Relaxed structures from a DFT study of MoO2Cl2 adsorbed on amorphous Ta2O5 with 4.7 OH per nm²

They can include metastable forms and reference structures, such as a clean host or a free molecule. Learned potentials proposed many of the starting structures, and made any amorphous part.

A slab (Cl2H12MoO68Ta24), relaxed in r2SCAN+rVV10 with the first 49 atoms held:
107
Lattice="11.1278 0 0 -0.443 11.4116 0 0 0 33" pbc="T T F"
H 3.724 9.519 5
H 2.882 7.387 5.176
O 2.842 9.295 5.318
O 2.924 6.495 5.567
H 0.595 9.244 5.573
H 1.855 0.684 6.546
O 0.745 9.534 6.479
H 6.773 5.905 6.679
O 9.882 7.999 6.74
O 7.698 6.181 6.752
O 4.599 10.291 6.785
O 2.536 0.328 7.125
O 4.84 5.154 7.054
Ta 2.679 9.712 7.248
Ta 3.183 6.081 7.387
O 7.596 0.341 7.471
O 9.711 10.951 7.577
H 5.228 4.593 7.747
O 1.61 5.16 7.701
O 10.525 2.332 7.774
O 10.202 5.142 7.752
Ta 9.133 6.652 7.841
O 3.209 7.957 7.753
Ta 5.841 0.005 8.033
O 1.934 2.64 7.963
Ta 10.502 9.309 8.037
O 4.866 1.625 8.154
Ta 9.224 1.087 8.33
Ta 0.371 3.85 8.551
O 7.918 2.576 8.663
O 1.227 9.525 8.707
Ta 3.028 1.444 8.814
O 8.508 8.423 8.819
O 3.427 10.754 8.916
O -0.254 7.551 9.128
O 3.652 5.793 9.381
O 8.093 5.995 9.474
O 5.946 4.169 9.618
O 5.814 10.594 9.649
Ta 7.89 4.029 9.814
O 9.86 3.814 9.904
O 9.649 0.663 10.041
O 5.704 8.032 9.97
O 10.435 9.963 10.014
O 1.763 1.004 10.234
O 3.557 2.826 10.165
O 1.224 3.877 10.188
Ta 7.494 7.897 10.373
O 2.809 8.551 10.393
Ta 4.333 4.6 10.543
Ta 0.802 8.487 10.543
Ta 4.374 9.515 10.568
Ta 0.209 0.015 11.241
O 1.324 6.829 11.55
O 7.667 9.399 11.481
O 3.827 11.175 11.521
O -0.051 2.029 11.591
O 7.974 3.562 11.588
Ta 1.94 2.706 11.728
O 1.024 10.011 11.689
O 10.295 8.068 11.751
O 5.412 5.467 11.858
Ta 9.99 3.58 12.042
O 2.943 4.638 12.014
O 9.995 5.424 12.028
O 7.737 6.823 12.005
O 4.813 8.895 12.287
O 3.572 2.29 12.664
O 9.707 11.001 12.662
O 1.655 0.864 12.764
O 0.805 3.929 12.845
Ta 1.722 5.823 13.021
Ta 3.532 0.368 13.088
Ta 9.612 7.034 13.111
O 7.371 0.257 13.16
Ta 8.114 10.195 13.187
Ta 6.553 5.82 13.312
O 9.336 3.117 13.729
O 3.008 7.067 13.713
O 3.007 10.016 13.928
O 8.703 8.515 13.972
O 0.091 6.531 14.05
Ta 4.185 8.526 14.09
O 6.451 4.17 14.239
O 8.366 5.719 14.176
O 5.63 7.038 14.257
O 4.946 0.806 14.355
O 6.09 9.629 14.385
Ta 6.692 0.462 14.994
Ta 8.152 3.857 15.106
O 1.838 5.046 15.077
H 6.43 9.135 15.145
O 8.193 10.942 15.139
O 7.473 2.094 15.51
H 2.681 5.044 15.547
O 10.158 4.473 15.729
H 8.491 10.419 15.889
O 4.347 8.721 16.022
Mo 0.268 5.621 16.256
Cl 1.477 7.7 16.521
H 3.592 8.384 16.534
O 5.766 11.093 16.642
H 5.246 10.273 16.73
O 7.797 4.533 16.823
Cl 9.658 6.975 17.1
H 8.293 5.21 17.309
O 0.897 4.892 17.611

A slab (Cl2H12MoO68Ta24), relaxed in r2SCAN+rVV10 with the first 49 atoms held:
107
Lattice="11.1278 0 0 -0.443 11.4116 0 0 0 33" pbc="T T F"
H 3.724 9.519 5
H 2.882 7.387 5.176
O 2.842 9.295 5.318
O 2.924 6.495 5.567
H 0.595 9.244 5.573
H 1.855 0.684 6.546
O 0.745 9.534 6.479
H 6.773 5.905 6.679
O 9.882 7.999 6.74
O 7.698 6.181 6.752
O 4.599 10.291 6.785
O 2.536 0.328 7.125
O 4.84 5.154 7.054
Ta 2.679 9.712 7.248
Ta 3.183 6.081 7.387
O 7.596 0.341 7.471
O 9.711 10.951 7.577
H 5.228 4.593 7.747
O 1.61 5.16 7.701
O 10.525 2.332 7.774
O 10.202 5.142 7.752
Ta 9.133 6.652 7.841
O 3.209 7.957 7.753
Ta 5.841 0.005 8.033
O 1.934 2.64 7.963
Ta 10.502 9.309 8.037
O 4.866 1.625 8.154
Ta 9.224 1.087 8.33
Ta 0.371 3.85 8.551
O 7.918 2.576 8.663
O 1.227 9.525 8.707
Ta 3.028 1.444 8.814
O 8.508 8.423 8.819
O 3.427 10.754 8.916
O -0.254 7.551 9.128
O 3.652 5.793 9.381
O 8.093 5.995 9.474
O 5.946 4.169 9.618
O 5.814 10.594 9.649
Ta 7.89 4.029 9.814
O 9.86 3.814 9.904
O 9.649 0.663 10.041
O 5.704 8.032 9.97
O 10.435 9.963 10.014
O 1.763 1.004 10.234
O 3.557 2.826 10.165
O 1.224 3.877 10.188
Ta 7.494 7.897 10.373
O 2.809 8.551 10.393
Ta 4.337 4.603 10.543
Ta 0.8 8.48 10.543
Ta 4.375 9.514 10.563
Ta 0.205 0.012 11.244
O 1.319 6.807 11.508
O 7.662 9.399 11.481
O 3.818 11.171 11.516
O -0.053 2.032 11.595
O 7.972 3.584 11.59
Ta 1.944 2.697 11.722
O 10.285 8.056 11.75
O 1.015 10.004 11.695
O 5.417 5.482 11.852
O 2.947 4.626 12.003
O 7.753 6.816 12.001
Ta 9.983 3.577 12.052
O 10.05 5.418 12.074
O 4.825 8.904 12.281
O 3.563 2.27 12.665
O 9.692 11.007 12.66
O 1.64 0.852 12.765
O 0.829 3.902 12.884
Ta 1.721 5.816 12.993
Ta 3.51 0.343 13.082
Ta 9.63 7.039 13.138
O 7.337 0.242 13.166
Ta 8.101 10.198 13.185
Ta 6.571 5.818 13.302
O 9.278 3.114 13.712
O 3.006 7.065 13.656
O 2.993 9.989 13.91
O 0.146 6.64 14.047
O 8.689 8.518 13.966
Ta 4.186 8.505 14.074
O 6.429 4.15 14.197
O 8.388 5.691 14.181
O 5.646 7.041 14.244
O 4.911 0.776 14.369
O 6.081 9.616 14.397
Ta 6.653 0.427 15.004
Ta 8.087 3.816 15.109
H 1.616 4.181 15.147
O 1.91 5.102 15.068
H 6.427 9.115 15.149
O 8.176 10.945 15.14
O 7.411 2.071 15.531
H 8.487 10.429 15.89
O 4.286 8.699 16.009
Cl 10.46 3.966 16.144
O 1.735 7.673 16.174
Mo 0.798 6.271 16.319
H 3.461 8.453 16.459
O 5.739 11.047 16.65
H 5.218 10.226 16.732
O 7.683 4.626 16.759
Cl 9.878 7.219 16.82
H 8.248 5.103 17.374
O 1.269 5.628 17.788

A slab (Cl2H12MoO68Ta24), relaxed in r2SCAN+rVV10 with the first 49 atoms held:
107
Lattice="11.1278 0 0 -0.443 11.4116 0 0 0 33" pbc="T T F"
H 3.724 9.519 5
H 2.882 7.387 5.176
O 2.842 9.295 5.318
O 2.924 6.495 5.567
H 0.595 9.244 5.573
H 1.855 0.684 6.546
O 0.745 9.534 6.479
H 6.773 5.905 6.679
O 9.882 7.999 6.74
O 7.698 6.181 6.752
O 4.599 10.291 6.785
O 2.536 0.328 7.125
O 4.84 5.154 7.054
Ta 2.679 9.712 7.248
Ta 3.183 6.081 7.387
O 7.596 0.341 7.471
O 9.711 10.951 7.577
H 5.228 4.593 7.747
O 1.61 5.16 7.701
O 10.525 2.332 7.774
O 10.202 5.142 7.752
Ta 9.133 6.652 7.841
O 3.209 7.957 7.753
Ta 5.841 0.005 8.033
O 1.934 2.64 7.963
Ta 10.502 9.309 8.037
O 4.866 1.625 8.154
Ta 9.224 1.087 8.33
Ta 0.371 3.85 8.551
O 7.918 2.576 8.663
O 1.227 9.525 8.707
Ta 3.028 1.444 8.814
O 8.508 8.423 8.819
O 3.427 10.754 8.916
O -0.254 7.551 9.128
O 3.652 5.793 9.381
O 8.093 5.995 9.474
O 5.946 4.169 9.618
O 5.814 10.594 9.649
Ta 7.89 4.029 9.814
O 9.86 3.814 9.904
O 9.649 0.663 10.041
O 5.704 8.032 9.97
O 10.435 9.963 10.014
O 1.763 1.004 10.234
O 3.557 2.826 10.165
O 1.224 3.877 10.188
Ta 7.494 7.897 10.373
O 2.809 8.551 10.393
Ta 0.812 8.47 10.527
Ta 4.336 4.607 10.55
Ta 4.379 9.512 10.618
Ta 0.239 0.013 11.217
O 1.278 6.754 11.401
O 7.719 9.403 11.468
O 3.81 11.213 11.533
O -0.056 2.03 11.581
O 7.968 3.494 11.569
Ta 1.931 2.717 11.717
O 10.272 8.073 11.74
O 1.006 9.987 11.704
O 5.392 5.479 11.902
Ta 9.978 3.566 12.029
O 2.933 4.611 11.985
O 9.918 5.416 12.001
O 7.705 6.831 12.013
O 4.772 8.935 12.341
O 1.656 0.853 12.716
O 3.547 2.324 12.715
O 9.74 11.094 12.698
O 0.772 3.943 12.809
Ta 1.702 5.852 12.948
Ta 3.517 0.401 13.097
Ta 9.639 7.005 13.092
Ta 8.216 10.175 13.162
O 6.777 11.378 13.225
Ta 6.516 5.915 13.344
O 2.983 7.097 13.502
O 9.32 3.172 13.737
O 0.147 6.564 13.922
O 8.673 8.496 13.961
O 2.952 10.083 13.988
O 8.355 5.734 14.211
Ta 4.045 8.544 14.2
O 6.384 4.255 14.279
O 5.633 7.179 14.28
O 4.904 0.829 14.431
H 2.739 4.14 14.789
O 2.151 4.892 14.963
O 5.564 9.697 14.987
Ta 6.614 0.415 15.063
Ta 8.083 3.87 15.079
O 8.065 10.794 15.162
O 7.468 2.069 15.333
Cl 1.352 2.208 15.505
H 6.184 9.128 15.458
O 10.123 4.183 15.943
H 8.468 10.36 15.918
O 3.513 8.124 15.967
Mo 0.691 4.306 16.318
H 2.879 7.496 16.335
O 7.716 4.465 16.838
O 6.332 0.089 16.92
Cl 0.803 6.57 16.877
H 5.406 10.776 17.322
H 8.309 4.626 17.575
O 0.904 3.804 17.896

A slab (Cl2H12MoO68Ta24), relaxed in r2SCAN+rVV10 with the first 49 atoms held:
107
Lattice="11.1278 0 0 -0.443 11.4116 0 0 0 33" pbc="T T F"
H 3.724 9.519 5
H 2.882 7.387 5.176
O 2.842 9.295 5.318
O 2.924 6.495 5.567
H 0.595 9.244 5.573
H 1.855 0.684 6.546
O 0.745 9.534 6.479
H 6.773 5.905 6.679
O 9.882 7.999 6.74
O 7.698 6.181 6.752
O 4.599 10.291 6.785
O 2.536 0.328 7.125
O 4.84 5.154 7.054
Ta 2.679 9.712 7.248
Ta 3.183 6.081 7.387
O 7.596 0.341 7.471
O 9.711 10.951 7.577
H 5.228 4.593 7.747
O 1.61 5.16 7.701
O 10.525 2.332 7.774
O 10.202 5.142 7.752
Ta 9.133 6.652 7.841
O 3.209 7.957 7.753
Ta 5.841 0.005 8.033
O 1.934 2.64 7.963
Ta 10.502 9.309 8.037
O 4.866 1.625 8.154
Ta 9.224 1.087 8.33
Ta 0.371 3.85 8.551
O 7.918 2.576 8.663
O 1.227 9.525 8.707
Ta 3.028 1.444 8.814
O 8.508 8.423 8.819
O 3.427 10.754 8.916
O -0.254 7.551 9.128
O 3.652 5.793 9.381
O 8.093 5.995 9.474
O 5.946 4.169 9.618
O 5.814 10.594 9.649
Ta 7.89 4.029 9.814
O 9.86 3.814 9.904
O 9.649 0.663 10.041
O 5.704 8.032 9.97
O 10.435 9.963 10.014
O 1.763 1.004 10.234
O 3.557 2.826 10.165
O 1.224 3.877 10.188
Ta 7.494 7.897 10.373
O 2.809 8.551 10.393
Ta 0.803 8.465 10.526
Ta 4.337 4.607 10.551
Ta 4.378 9.511 10.609
Ta 0.235 0.012 11.221
O 1.245 6.744 11.374
O 7.702 9.411 11.462
O 3.79 11.179 11.543
O -0.043 2.037 11.584
O 7.974 3.49 11.568
Ta 1.944 2.719 11.721
O 10.219 8.071 11.696
O 0.988 9.979 11.719
O 5.384 5.476 11.909
Ta 9.979 3.565 12.031
O 2.928 4.588 11.972
O 9.919 5.411 12.014
O 7.678 6.827 12.011
O 4.794 8.941 12.342
O 1.646 0.851 12.744
O 3.582 2.276 12.656
O 9.716 11.109 12.691
O 0.785 3.95 12.84
Ta 1.693 5.844 12.925
Ta 3.501 0.386 13.104
Ta 9.622 7.02 13.078
Ta 8.195 10.181 13.154
O 6.732 11.355 13.235
O 3.049 7.059 13.337
Ta 6.506 5.907 13.355
O 9.322 3.151 13.733
O 0.148 6.66 13.871
O 8.647 8.505 13.951
O 2.947 10.033 13.992
Ta 4.043 8.504 14.149
O 8.349 5.729 14.203
O 6.388 4.24 14.264
O 5.622 7.16 14.323
O 4.862 0.8 14.462
O 2.091 5.24 15.041
O 5.508 9.671 15.032
Ta 6.586 0.401 15.076
Ta 8.086 3.854 15.07
O 8.033 10.781 15.161
O 7.444 2.056 15.315
H 2.543 6.016 15.429
H 6.175 9.095 15.424
Cl 1.507 2.45 15.473
O 3.332 7.912 15.843
O 10.118 4.19 15.918
H 8.439 10.345 15.914
Mo 0.673 4.443 16.309
H 2.557 8.121 16.372
O 7.721 4.445 16.83
O 6.347 0.092 16.942
Cl 0.458 6.722 16.932
H 5.48 10.756 17.367
H 8.323 4.641 17.55
O 0.913 4.002 17.9
